compound & space group & case & method & calculated band-gap energy [eV] \\
\hline
HfSn3O8 & Pmmm, no. 47 & under biaxial strain of +1.5% in the (010) plane & HSE06@PBE & 3.1 \\